Calculated properties

Calculations on the gas-phase abstraction Al(N(CH3)2)3 + O → Al(CH3NCH2)(N(CH3)2)2 + OH with transition-state theory with Eckart tunneling on PBE0-D3(BJ)//ωB97X-D3(BJ) (remark: in ωB97M-V at 300 °C it's limited by collisions, so only an upper bound; overstated, as the saddle lies below the reactants; the pair may be trapped as a complex) yield a log₁₀ of the rate coefficient in cm³ molecule⁻¹ s⁻¹ at 100 °C in the high-pressure limit of -9.2, a log₁₀ of the rate coefficient in cm³ molecule⁻¹ s⁻¹ at 200 °C in the high-pressure limit of -9.2, a log₁₀ of the rate coefficient in cm³ molecule⁻¹ s⁻¹ at 300 °C in the high-pressure limit of -9.1 and a log₁₀ of the rate coefficient in cm³ molecule⁻¹ s⁻¹ at 400 °C in the high-pressure limit of -9.1.
Calculations on HCOOH* → COOH* + H* on Ru(10-15) precovered with 1.2 dmbd nm⁻² (1.69 nm² cell, dmbd: 2,3-dimethylbutadiene) with optB88-vdW//rev-vdW-DF2 (remark: the same calculation in rev-vdW-DF2 missed its lab check on clean surfaces' barriers; any barrier to entering the layer is left out) yield an apparent activation energy relative to the gas-phase reactant of -0.88 eV.
Calculations on a Mo atom (in Cl4Mo; bonded to 4 Cl, and to 2 Ag of the surface) of the adsorbed product of the step MoCl5 → MoCl4* + Cl* on clean (111) surface of silver (coverage = 0.87/nm2) with RPBE ΔSCF on r2SCAN+rVV10 geometries (remark: not checked against measurements; may be in another magnetic state; the product may have lower forms; less sure for a transition metal in a compound) yield a Mo 3d5/2 core-level shift vs. Mo bonded to 6 C in gaseous molybdenum hexacarbonyl (adsorbate-free surface work function added) of -3.44 eV.
Calculations on Ni(CH3N(CH3)CH2CHN(CH3)CH3)Cl2 adsorbed on Ni(111) with rev-vdW-DF2 (remark: some starts fell apart, so it may be short-lived) yield a net adsorbate charge (Bader partitioning of the electron density) of -0.53 e and a work function change upon adsorption at one adsorbate per 1.32 nm² of -1.42 eV.
With DD-PBE0 on HSE06 geometries, we obtain for Re incorporated on the Ga sublattice in wurtzite GaN (charge +3, spin 1/2, about Cs symmetry, nucleus: Re with 4 N at 1.86 to 1.88 Å, part of the defect and with the most spin) (remark: transition-metal guests' couplings missed their lab check; the orbital term is left out, and may be large) an anisotropic ¹⁸⁷Re hyperfine constant b (A∥ = a + 2b) of -196 MHz.
With DFT (PBEsol), we obtain for wurtzite Al0.67Sc0.33N with Zn on 4.17% of the cation sites and Si on 4.17% of the cation sites (stress-free, one quasi-random Al28Sc16Si2Zn2N48 cell, lowest unconstrained path found for polarization reversal in 48 formula units) (remark: not checked against measurements) a switching barrier Eb of 64.4 meV per formula unit.
With G0W0@ωB97X-D3(BJ)//ωB97X-D3(BJ), we obtain for gaseous AlCl2(NH2) (name: amidodichloroaluminium) a BE of occupied level 1 (levels counted from the highest, degeneracies grouped) of 10.7 eV.
With HISS, we obtain for Ga incorporated on the Mg sublattice in periclase (MgO) (total magnetization (μB): 1 for q = 0, 0 for q = -1) (remark: one charge is never the lowest (negative U); such values missed their lab check) a Franck-Condon photoionization energy for electron release from charge -1 of 3.21 eV, a vertical optical emission energy, defect to valence band, charge -1 before capture of 4.60 eV and a vertical photoionization energy for hole emission from charge state 0 of 7.76 eV.
With r2SCAN+rVV10, we obtain for the reaction H(g) + SiH3* → SiH2* + H2(g) (abstraction by a radical) at a surface C atom on otherwise H-terminated diamond (111) surface (adjacent C-H group, surface supercell of 0.88 nm²) a Bader charge on the reacting Si atom in the transition state of 2.73 e.
With rev-vdW-DF2, we obtain for the reaction AlH3(N(CH3)3)* → AlH3* + N(CH3)3* on Rh(111) precovered with 1.9 acac per nm² (1.57 nm² cell, acac: acetylacetonate) (remark: this method missed its lab check on clean surfaces' barriers; it may split as it lands; the barrier may be too high, as the path starts above the reactants' lowest state; only an estimate, as no saddle converged) an energy barrier for the surface reaction from the adsorbed initial state of 2.18 eV.
Calculations on gaseous LaH(NMe2)2 (name: bis(dimethylamido)hydridolanthanum) with binary-encounter-Bethe (BEB) theory on G0W0 levels//ωB97X-D3(BJ) (remark: not checked against measurements) yield a peak total electron-impact ionisation cross-section of 25.0 Å² and a position of the maximum in the electron ionisation cross-section of 68 eV.
Calculations on the abstraction reaction Ta(CH3)3Cl2 + NH2 → Ta(CH2)(CH3)2Cl2 + NH3 in the gas phase with r2SCAN-D4//ωB97X-D3(BJ) (remark: the same calculation in ωB97M-V missed its lab check on activation energies) yield an activation enthalpy at 298 K relative to the separated reactants on the doublet surface of 4.1 kJ/mol.
Calculations on the polar orthorhombic Pca21 phase of ZrO2 codoped with nitrogen on 1.56% and hydrogen on 1.56% of the anion sites (polarization flipped uniformly in a stress-free Zr32O62NH cell, Pbcm route with oxygen moving to the other side of the cation planes) with r2SCAN+rVV10 yield a transition-state cell volume normalised by the number of cation sites of 33.12 Å^3 and a calculated electronic band gap (at the transition state) of 3.98 eV.
With rev-vdW-DF2 with HSE06 band edges, we obtain for Gd incorporated on the Al sublattice in ordered In0.5Al0.5P [P-4m2] (chemical potentials referenced to the elemental phases) (remark: not converged with the cell's size; the guest's 4f shell is frozen; not checked against measurements) a formation energy with the Fermi level at midgap of -0.01 eV and a most stable charge state with the Fermi level at midgap of 0.00 e.
With DD-r2SCAN, we obtain for a pair made of a N monovacancy and Hf incorporated on the Si sublattice in β-Si3N4 [P63/m] (N site, CN = 3 (Si), d_avg = 1.73 Å, M = 1 μB (q = 0), 0 μB (q = -1)) a generalised configuration coordinate offset ΔQ between the 0 and -1 charge states of 1.65 amu^½ Å and a largest atom displacement on changing charge state, 0/-1 of 0.11 Å.
Calculations on a pair made of Sc incorporated on the Zr sublattice and Ge incorporated on the Zr sublattice in m-ZrO2 (charge 0, spin 1/2, about C1 symmetry, nucleus: Zr with 7 O at 2.08 to 2.22 Å, 3.17 Å from the atom with the most spin) with PBEsol on HSE06 geometries (remark: a lower, rearranged state exists; the isotropic part lacks core polarization) yield an axial hyperfine parameter b of ⁹¹Zr (defined by A∥ = a + 2b) of 0.23 MHz.